{"compound": "amorphous SiO2 on amorphous InGaZnO4", "system": "In atom (bonded to 5 O at 1.98 to 2.42 Å; 4.8 Å from the defect's centre; 0.6 Å into the amorphous SiO2 from the interface) at an O vacancy with added S (charge +6; 2.8 Å into the amorphous InGaZnO4 from the interface) in a stack", "method": "DFT-HSE06", "remark": "one small model of the interface; includes a wider rearrangement of the stack; an unsure alignment; atoms move off their sites; the passivant doesn't stay bonded at the defect", "ground-state intrinsic atomic orbital (IAO) charge on the indium atom [e]": 1.36}
{"compound": "regular O atom (as a self-trapping site) near the interface of amorphous Al2O3 on amorphous InGaZn4O7", "system": "2-coordinated site (all Al) in amorphous Al2O3, 3.0 Å away from interface 1", "method": "DFT-HSE06", "remark": "one site in one model; the glass itself may hold the carrier; this method missed its lab check", "vertical charge transition level above the VBM of amorphous InGaZn4O7 (charge +1 → 0) [eV]": 1.70, "structural relaxation energy after vertical charging, q = +1 to q = 0 [eV]": 1.60, "configuration coordinate displacement ΔQ for the +1/0 transition [amu^½ Å]": 3.3}
{"compound": "free-standing (010) slab of polar orthorhombic (Pca21) ZrO2 with 6 cation layers", "system": "polar axis ∥ c, double-sided NH3 adsorption at 2 per 27 Å² per face", "method": "HSE06 on r²SCAN+rVV10 geometries", "remark": "not checked against measurements; the lowest empty level may be a vacuum state; sensitive to the arrangement of H; the k-mesh can miss a band edge", "electron affinity χ (two-surface average) [eV]": 0.58, "calculated band gap (counting any surface states) [eV]": 4.69}
{"compound": "adsorbate-free MgO(100)", "system": "reaction Mg* + 2 HCl(g) + CH3CN(g) → Mg vacancy holding 2 H + MgCl2(CH3CN)(g) at a top Mg atom (originally bonded to 5 O), surface area of 1.41 nm² per cell", "method": "RPBE//r²SCAN+rVV10", "remark": "not checked against measurements", "overall reaction energy per atom removed [eV]": -0.08}